Computed values

a 5-layer stack of WSe2 in AbA BcB AbA BaB AcA stacking, sites lettered from the bottom, anions in capitals by rev-vdW-DF2 (remark: not checked against measurements) -> spacing between the facing atomic planes of layers 1 and 2 (from the bottom) 3.185 Å, spacing between the facing atomic planes of layers 2 and 3 (from the bottom) 3.186 Å, spacing between the facing atomic planes of layers 3 and 4 (from the bottom) 3.179 Å, spacing between the facing atomic planes of layers 4 and 5 (from the bottom) 3.186 Å
6L-WS2 in the AbA–BcB–CaC–AbA–BcB–CaC stacking configuration, site order: bottom to top, uppercase = anion by r2SCAN+rVV10 -> spacing between the facing atomic planes of layers 1 and 2 (from the bottom) 3.130 Å, spacing between the facing atomic planes of layers 2 and 3 (from the bottom) 3.119 Å, spacing between the facing atomic planes of layers 3 and 4 (from the bottom) 3.118 Å, spacing between the facing atomic planes of layers 4 and 5 (from the bottom) 3.120 Å, spacing between the facing atomic planes of layers 5 and 6 (from the bottom) 3.131 Å